Computed values

rhombohedral RbGeCl₃ (space group R3̄, #148) by DFT (PBEsol) => Hill-averaged shear modulus GH 1.63 GPa, isotropic Young's modulus in the Voigt–Reuss–Hill (VRH) scheme 4.58 GPa, elastic constant C11 9.33 GPa, elastic constant C12 7.69 GPa, elastic constant C13 6.80 GPa
MnPd2Sn (space group Fm-3m) by PET-OMat-S (machine-learned potential) => Hill-averaged shear modulus GH 23.29 GPa, isotropic Young's modulus in the Voigt–Reuss–Hill (VRH) scheme 65.66 GPa, elastic constant C11 124.5 GPa, elastic constant C12 119.3 GPa, elastic constant C44 65.56 GPa, VRH Poisson's ratio 0.410
monoclinic Mg₃HgSSe₃ (space group Pm, #6) by PET-OMAD-S (machine-learned potential) => Hill-averaged shear modulus GH 12.46 GPa, isotropic Young's modulus in the Voigt–Reuss–Hill (VRH) scheme 34.43 GPa, VRH Poisson's ratio 0.382, longitudinal acoustic velocity (polycrystalline average) 3.866 km/s, speed of sound (shear waves, polycrystal) 1.691 km/s, θD from elastic constants 192.3 K
monoclinic Li₂Ga₂SiS₆ (space group Cc, #9), in the unit cell of Li₂In₂SiS₆ by MACE-MPA-0+D3(BJ) (machine-learned potential) => Hill-averaged shear modulus GH 20.15 GPa, isotropic Young's modulus in the Voigt–Reuss–Hill (VRH) scheme 49.24 GPa, VRH Poisson's ratio 0.222, longitudinal acoustic velocity (polycrystalline average) 4.616 km/s, speed of sound (shear waves, polycrystal) 2.760 km/s, θD from elastic constants 327.9 K
triclinic AgMnPO₅ (space group P1̄, #2) by MACE-MPA-0 (machine-learned potential) => Hill-averaged shear modulus GH 21.23 GPa, isotropic Young's modulus in the Voigt–Reuss–Hill (VRH) scheme 54.61 GPa, VRH Poisson's ratio 0.286, longitudinal acoustic velocity (polycrystalline average) 3.885 km/s, speed of sound (shear waves, polycrystal) 2.127 km/s, θD from elastic constants 307.5 K
orthorhombic CdH₂F₄ (space group Fddd, #70) by r2SCAN meta-GGA => Hill-averaged shear modulus GH 22.98 GPa, isotropic Young's modulus in the Voigt–Reuss–Hill (VRH) scheme 62.56 GPa, VRH Poisson's ratio 0.361, longitudinal acoustic velocity (polycrystalline average) 4.903 km/s, speed of sound (shear waves, polycrystal) 2.284 km/s
tetragonal TiPt₄Al₃ (space group P4/mmm, #123) by PET-OMat-S (machine-learned potential) => Hill-averaged shear modulus GH 40.38 GPa, isotropic Young's modulus in the Voigt–Reuss–Hill (VRH) scheme 112.8 GPa, elastic constant C11 208.2 GPa, elastic constant C12 201.8 GPa, elastic constant C13 115.7 GPa, elastic constant C33 358.6 GPa
cubic perovskite LiTaO₃ by DFT-LDA => Hill-averaged shear modulus GH 111.0 GPa, isotropic Young's modulus in the Voigt–Reuss–Hill (VRH) scheme 285.2 GPa, elastic constant C11 509.1 GPa, elastic constant C12 75.87 GPa, elastic constant C44 68.52 GPa [experimental value: LiTaO3 (R3c): Young's modulus = 200 GPa (approximate value); LiTaO3 (trigonal, R3c): shear modulus = 92.02 GPa (298 K, Hill average of measured adiabatic single-crystal elastic constants)]
trigonal BaHfTa₂O₈ (space group P3̄m1, #164) by CHGNet 0.3.0 (machine-learned potential) => Hill-averaged shear modulus GH 9.20 GPa, isotropic Young's modulus in the Voigt–Reuss–Hill (VRH) scheme 25.94 GPa, elastic constant C11 76.97 GPa, elastic constant C12 58.28 GPa, elastic constant C13 26.84 GPa, elastic constant C33 66.07 GPa
orthorhombic FePd₃Au (space group Cmcm, #63) by EAM (force field) => Hill-averaged shear modulus GH 49.37 GPa, isotropic Young's modulus in the Voigt–Reuss–Hill (VRH) scheme 136.2 GPa, VRH Poisson's ratio 0.379, longitudinal acoustic velocity (polycrystalline average) 4.404 km/s, speed of sound (shear waves, polycrystal) 1.944 km/s, θD from elastic constants 267.7 K
tetragonal CuAgP₂N₄ (space group I4̄, #82) by DFT (PBEsol) => Hill-averaged shear modulus GH 84.72 GPa, isotropic Young's modulus in the Voigt–Reuss–Hill (VRH) scheme 223.6 GPa, elastic constant C11 293.3 GPa, elastic constant C12 144.5 GPa, elastic constant C13 170.5 GPa
Ga2Al2B3N7 (space group Imm2) by SevenNet-0 (machine-learned potential) => Hill-averaged shear modulus GH 145.1 GPa, isotropic Young's modulus in the Voigt–Reuss–Hill (VRH) scheme 365.9 GPa, VRH Poisson's ratio 0.260, hardness (Vickers, empirical estimate) 21.92 GPa, longitudinal acoustic velocity (polycrystalline average) 10.07 km/s, speed of sound (shear waves, polycrystal) 5.731 km/s
tetragonal CuIn₂AsSe₂ (space group I4̄m2, #119) by r2SCAN meta-GGA => Hill-averaged shear modulus GH 24.60 GPa, isotropic Young's modulus in the Voigt–Reuss–Hill (VRH) scheme 64.87 GPa, elastic constant C11 101.4 GPa, elastic constant C12 30.03 GPa, elastic constant C13 49.10 GPa, elastic constant C33 77.53 GPa
Al5N2P2Sb (space group I-4m2) by PET-OMat-S (machine-learned potential) => Hill-averaged shear modulus GH 46.87 GPa, isotropic Young's modulus in the Voigt–Reuss–Hill (VRH) scheme 121.0 GPa, elastic constant C11 146.9 GPa, elastic constant C12 65.61 GPa, elastic constant C13 75.98 GPa, elastic constant C33 138.9 GPa
tetragonal AuPbTeF (space group P4/nmm, #129), in the unit cell of AgPbTeF by DFT (PBEsol) => Hill-averaged shear modulus GH 17.98 GPa, isotropic Young's modulus in the Voigt–Reuss–Hill (VRH) scheme 49.05 GPa, elastic constant C11 96.66 GPa, elastic constant C12 44.12 GPa, elastic constant C13 52.59 GPa
rhombohedral Hf₂MnFe₃ (space group R3̄m, #166) by PET-OMat-S (machine-learned potential) => Hill-averaged shear modulus GH 62.81 GPa, isotropic Young's modulus in the Voigt–Reuss–Hill (VRH) scheme 161.9 GPa, elastic constant C11 239.2 GPa, elastic constant C12 105.8 GPa, elastic constant C13 73.54 GPa, elastic constant C33 184.3 GPa
trigonal RbCaSbCl₆ (space group P312, #149) by PET-MAD-S 1.6 (machine-learned potential) => Hill-averaged shear modulus GH 4.67 GPa, isotropic Young's modulus in the Voigt–Reuss–Hill (VRH) scheme 12.54 GPa, elastic constant C11 26.96 GPa, elastic constant C12 18.07 GPa, elastic constant C13 9.59 GPa, elastic constant C33 11.46 GPa
Ta3Au (space group Cmmm), at 8 GPa by EAM (force field) (remark: doubtful: it relaxed to a cell whose proportions differ from the given one's by over 8%) => Hill-averaged shear modulus GH 46.98 GPa, isotropic Young's modulus in the Voigt–Reuss–Hill (VRH) scheme 130.6 GPa, VRH Poisson's ratio 0.390, longitudinal acoustic velocity (polycrystalline average) 3.840 km/s, speed of sound (shear waves, polycrystal) 1.633 km/s, θD from elastic constants 211.9 K
Ba4Ge2N4Br2ICl (space group P1) by MACE-MPA-0 (machine-learned potential) => Hill-averaged shear modulus GH 11.27 GPa, isotropic Young's modulus in the Voigt–Reuss–Hill (VRH) scheme 30.57 GPa, VRH Poisson's ratio 0.356, longitudinal acoustic velocity (polycrystalline average) 3.408 km/s, speed of sound (shear waves, polycrystal) 1.611 km/s, θD from elastic constants 175.1 K
tetragonal TiIrRhGa (space group I4̄m2, #119) by PET-MAD-S 1.6 (machine-learned potential) => Hill-averaged shear modulus GH 90.99 GPa, isotropic Young's modulus in the Voigt–Reuss–Hill (VRH) scheme 237.4 GPa, elastic constant C11 295.3 GPa, elastic constant C12 143.3 GPa, elastic constant C13 165.3 GPa, elastic constant C33 285.8 GPa
rhombohedral LaCdPSe (space group R3̄m, #166) by r2SCAN meta-GGA => Hill-averaged shear modulus GH 14.46 GPa, isotropic Young's modulus in the Voigt–Reuss–Hill (VRH) scheme 37.03 GPa, elastic constant C11 87.80 GPa, elastic constant C12 31.79 GPa, elastic constant C13 16.80 GPa
tetragonal Ga₂AsBi (space group I4̄2d, #122) by MACE-MPA-0 (machine-learned potential) => Hill-averaged shear modulus GH 22.59 GPa, isotropic Young's modulus in the Voigt–Reuss–Hill (VRH) scheme 58.41 GPa, elastic constant C11 67.05 GPa, elastic constant C12 36.88 GPa, elastic constant C13 36.99 GPa, elastic constant C33 67.34 GPa
Cr4N3 (space group I4/mmm) by SevenNet-0 (machine-learned potential) => Hill-averaged shear modulus GH 73.52 GPa, isotropic Young's modulus in the Voigt–Reuss–Hill (VRH) scheme 202.4 GPa, elastic constant C11 538.5 GPa, elastic constant C12 196.3 GPa, elastic constant C13 173.5 GPa, elastic constant C33 356.7 GPa
cubic KBaBi (space group F4̄3m, #216) by DFT (PBEsol) => Hill-averaged shear modulus GH 8.93 GPa, isotropic Young's modulus in the Voigt–Reuss–Hill (VRH) scheme 23.14 GPa, elastic constant C11 33.38 GPa, elastic constant C12 11.64 GPa, elastic constant C44 7.82 GPa